[r²SCAN] N on O's site with added H near the interface of amorphous Al2O3 on amorphous InGaZn4O7, 0.3 Å into the amorphous Al2O3 from interface 1 (remark: one site in one model; not checked against measurements): EB, positive when bound, relative to interstitial H 6.9 Å deep in amorphous InGaZn4O7, EF = E_VBM of amorphous InGaZn4O7 = -0.08 eV, binding energy relative to interstitial H 6.9 Å into amorphous InGaZn4O7, bound positive, midgap Fermi level of amorphous InGaZn4O7 = 0.39 eV, hydrogen binding energy with respect to interstitial H 6.9 Å into amorphous InGaZn4O7 (positive = bound), Fermi level at the conduction-band minimum of amorphous InGaZn4O7 = 0.39 eV